We ran SevenNet-l3i5 (machine-learned potential) on the (11-20) surface of ScIn2GaO6 (P-6m2) (5.1 Å film) and found that its surface formation energy is 1.1 J/m^2.
We ran RPBE on the (001) surface of rock-salt ScSb (Fm-3m) (8.8 Å film) (remark: doubtful: it includes the strain energy of another functional's geometry) and found that its surface formation energy is 0.4 J/m^2.
We ran EAM (force field) on the (010) Fe<sub>6</sub>Co<sub>5</sub>Ni surface (Cmmm) (d<sub>slab</sub> = 11.9 Å) and found that its surface formation energy is 1.7 J/m^2.
We ran DFT (PBE) on the (11-20) W<sub>2</sub>Ag surface (P-3m1) (d<sub>slab</sub> = 9.3 Å) and found that its surface formation energy is 2.2 J/m^2.
When the (101) β-Sn surface (d<sub>slab</sub> = 14.2 Å) is calculated with PET-OMAD-S (machine-learned potential), the surface formation energy is 0.5 J/m^2. Experiment gives Sn (I41/amd) a mean surface energy of 0.685 J/m² (in Sn vapour, wire stretching).
We ran DFT (PBEsol) on the (010) Hf<sub>2</sub>W<sub>2</sub>N<sub>5</sub> surface (C2/m) (d<sub>slab</sub> = 8.5 Å) and found that its surface formation energy is 1.5 J/m^2.
We ran DFT (PBEsol) on the (11-20) surface of MgCdSe2 (R3m) (4.3 Å film) (remark: doubtful: it includes the strain energy of another functional's geometry) and found that its surface formation energy is 0.4 J/m^2.
We ran PET-MAD-S 1.6 (machine-learned potential) on the (10-10) wurtzite CdTe surface (d<sub>slab</sub> = 7.9 Å) and found that its surface formation energy is 0.2 J/m^2.